Calculated properties

| formula | symmetry | case | theory | remark | ω_max(Γ) [cm-1] |
|---|---|---|---|---|---|
| hexagonal ZrCuGe | P63/mmc, No. 194 | - | PBEsol | without LO-TO splitting | 281 |
| Ag2HgGeSe3Te | Cm | at 4 GPa | r²SCAN | without LO-TO splitting | 296 |
| monoclinic Li2LaRhO4 | P2/m, No. 10 | - | SevenNet-l3i5 (machine-learned potential) | without LO-TO splitting | 568 |
| SrPt3P | P4mm | - | PET-MAD-S 1.6 (machine-learned potential) | without LO-TO splitting | 388 |
| BaSrCa2P2O | I4mm | +0.5% uniaxial strain along [001] | r²SCAN | without LO-TO splitting | 384 |
| Zr3NbGa2N2 | P3m1 | - | SevenNet-0 (machine-learned potential) | without LO-TO splitting | 484 |
| monoclinic Hg3In3As2PSe3 | Cm, No. 8 | (010) plane strained biaxially by +1.5% | PBEsol | without LO-TO splitting | 305 |
| tetragonal La2Pd2PBiO2 | P4mm, No. 99 | - | PBEsol | without LO-TO splitting | 381 |
| monoclinic Cs2Na3LiBiAs | Pm, No. 6 | - | r²SCAN | doubtful: two programs disagree under PBEsol; without LO-TO splitting | 278 |
| cubic SrPdF6 | Fm-3m, No. 225 | - | PBEsol | without LO-TO splitting | 610 |
| V3B4 | Immm | - | PBEsol | without LO-TO splitting | 921 |
| cubic ScCo2Al | Fm-3m, No. 225 | cell parameters taken from ScCo2Sn | HSE03 | doubtful; without LO-TO splitting | 262 |
| trigonal CaCd2Sb2 | P-3m1, No. 164 | - | PBEsol | without LO-TO splitting | 164 |
| monoclinic Na6Ga2As3P | Cm, No. 8 | cell parameters taken from Na6Al2As3P | PBEsol | without LO-TO splitting | 289 |
| orthorhombic MgCdZn2O4 | Cmmm, No. 65 | [010]–[001] shear strain: +0.75% | N12 | without LO-TO splitting | 550 |
| monoclinic CsKCd2SPo2 | Cm, No. 8 | (001) plane strained biaxially by +2.4% | r²SCAN | without LO-TO splitting | 297 |